At the r2SCAN level, PdMo₂ (P2₁/m, no. 11) shows a shear modulus G of 81 GPa and a modulus of elasticity in tension of 219 GPa.

At the r2SCAN level, a (101̄0)-oriented Mo₃TlSe₃ surface (P6₃/m, no. 176) shows a surface energy per unit area of 0.1 J m⁻².

According to PBE0, ordered Ba₀.₅Ca₀.₅O₂ (P1̄, no. 2) has a ΔHf of -1.9 eV/atom.

At the r²SCAN+U level, Cs3GaNb4W4O24 (P1) shows a ρ of 5.73 g/cc and an energy relative to competing phases of 40 meV/atom.